DFT results

1. In2NiY6 (#189), neutral Y interstitial (Y_i), 27-site supercell, all Δμ = 0 relative to the elemental phases: DFT-HSE06 (remark: doubtful: it includes the strain energy of another functional's geometry) defect formation energy 2.05 eV
2. ordered Sr0.5Ca0.5UO4 (#10), neutral missing O atom (VO) (site 3 of 4), 24-site supercell, all Δμ = 0 relative to the elemental phases: DFT-r2SCAN defect formation energy 2.20 eV